First-principles data

Calculations on gaseous Y(triaz)3 (triaz: 1,3-diisopropyltriazenido) with PBE0-D3(BJ) yield a magnitude of the dipole moment of 0.00 D, a HOMO level of -6.14 eV, a theoretical HOMO–LUMO gap of 5.11 eV, a zero-point energy (ZPE) of 1603.7 kJ mol⁻¹, a S°_298 of 909 J/(mol K) and a harmonic IR peak position of the most intense band of 1397 cm⁻¹.

With HSE06 (relaxed in HSE06), we obtain for oxygen vacancy in amorphous indium–zinc oxide (In:Zn atomic ratio 1:5) (150-atom sample no. 3) (remark: a learned potential made the glass; not checked against measurements; the RPA puts such levels lower in energy; corrected for the glass's own relaxation) an energy of the conduction band minimum relative to the (+2/0) transition level, between each charge state's most favourable site of -0.37 eV.

With optB88-vdW//r2SCAN+rVV10, we obtain for the reaction C2H3O2* + H* → AcOH at a full inhibitor layer of acetic acid (bound by AcOH + NH2* → C2H3O2* + NH3; 4.3 per nm²) on amorphous Si3N4 with 4.3 NH2 and 4.3 NH per nm² (1.16 nm² cell) (remark: r2SCAN+rVV10 missed its lab check on layers' densities and losses; a higher saddle may lie on the way; its edge-sharing tetrahedra may be unusually reactive; one patch of a glass that a learned potential made; the saddle may be that of another motion; the slab has a lower form) a kinetic barrier of 2.16 eV.

Calculations on Br⁻ production by DEA to gas-phase WCl<sub>3</sub>Br<sub>2</sub> with WCl<sub>3</sub>Br as the neutral fragment with r2SCAN-D4//ωB97X-D3(BJ) (remark: not checked against measurements) yield a reaction threshold energy from thermochemistry at 0 K of -1.06 eV.